an O vacancy with added H near the interface of amorphous HfO2 on amorphous In2O3, 0.6 Å into the amorphous In2O3 from interface 1; HSE06 (remark: one site in one model; includes a wider rearrangement of the stack; a lower structure may be missing; the passivant doesn't stay bonded at the defect; its depth differs with its charge; not checked against measurements); hydrogen binding energy with respect to interstitial H 4.9 Å into amorphous In2O3 (positive = bound), Fermi level at the valence-band maximum of amorphous In2O3 -0.45 eV; energy to release H to an interstitial site 4.9 Å into amorphous In2O3, Fermi level at mid-gap of amorphous In2O3 -0.45 eV; binding energy relative to interstitial H 4.9 Å into amorphous In2O3, bound positive, Fermi level at the amorphous In2O3 conduction band edge -0.45 eV
cubic ScAl (space group Pm-3m, No. 221), free-standing (100) slab, 2.87 nm thick,, 17-layer slab, Al-terminated on both sides; PBEsol on rescaled r2SCAN geometries (remark: not checked against measurements); per-atom excess energy E_exc vs. bulk (0 K, extra atoms vs. Al metal) 0.104 eV per atom; excess energy normalised by nominal surface area (T = 0 K, extra atoms referred to aluminum metal) 1.27 J/m2
amorphous ternary oxide containing indium and zinc in a mole ratio of 1 to 2, Zn atom (bonded to 4 O; 2.69 Å from the defect) at an O vacancy with two H 4.3 Å away (charge 0; as two H on metals; the missing O was bonded to 4 In; the metals nearest to the vacant site are In at 2.2 Å, In at 2.7 Å, In at 2.7 Å, In at 2.9 Å and Zn at 3.0 Å); r2SCAN (remark: not checked against measurements; a learned potential made the glass; includes a lasting rearrangement of the glass; with the core hole its sign may differ); initial-state ΔBE(Zn 1s) vs. the Zn mean in the defect-free film 0.33 eV; defect-induced initial-state shift in the Zn 1s binding energy of the same atom -0.15 eV
bilayer of GaSe-type Ga2SSe (Se-Ga-Ga-S from the bottom) on GaSe-type Ga2SSe (S-Ga-Ga-Se from the bottom) sliding from AbbA BaaB to AbbA CbbC stacking, stacking order: bottom → top, anions: uppercase; LDA (remark: not checked against measurements; the LDA lacks long-range dispersion); interlayer binding energy (in AbbA BaaB stacking) 8.94 meV/Å²